Calculations on PbSiGe2 (space group No. 115) (+1.5% shear deformation between [100] and [001]) with PET-MAD-S 1.6 (machine-learned potential) yield a strain energy of 0.728 meV atom⁻¹ and a shear stress σs of 0.561 GPa. With HSE06 hybrid DFT, we obtain for half-Heusler ScAuSn (space group F-43m) a computed bandgap of 0.3 eV. With DFT (PBEsol), we obtain for Sc2CO (space group No. 166) (+0.8% (0001) biaxial strain) a computed bandgap of 0.0 eV. With EAM (force field), we obtain for PdNi2 (space group No. 15) ((010) plane strained biaxially by +1.6%, remaining dimensions unchanged) a strain energy of 6.300 meV atom⁻¹ and a mean biaxial stress (tension positive) of 4.835 GPa.